hexagonal MoTe$_{2}$ (2H, P63/mmc) with 6.25% Br occupancy of the Te site (1.6×10²¹ Br atoms/cm³), bulk vdW solid, neutral dopant array, undoped-host lattice parameters from r2SCAN+rVV10, site point group m, SOC off by HSE06 on r2SCAN+rVV10 geometries (remark: not checked against measurements; another form is close in energy, and other methods may prefer it) -> energy of the conduction valley at K relative to the band edge (undoped host) 0.175 eV, depth of the valence valley at K below the valence band edge (undoped host) 0.054 eV, change on doping in the depth of the valence valley at K below the valence band edge -0.027 eV